Simulation summary

According to TASK, YWO3N (space group P41) has a calculated electronic band gap of 3.94 eV.
According to r²SCAN+rVV10, thallium gallium aluminum arsenide (TlGaAl2As4) (space group I-4, no. 82) has a G-modulus of 38 GPa and an elastic modulus (E) of 97 GPa.